First-principles data

crystal	case	method	remark	solution energy (taking up bixbyite Sc2O3 and giving off monoclinic HfO2) [eV per Sc]
vacuum-separated Hf0.5Zr0.5O2 (001) slab containing 6 cation layers and constructed from the monoclinic structure (space group P21/c)	Hf and Zr in alternate planes, 2×1 cell, bare, doped with 2 Sc for Hf and 1 O vacancy per 53 Å² cell, dopants in the middle layers	one-shot HSE06 on r2SCAN+rVV10 orbitals and geometries	not checked against measurements	0.700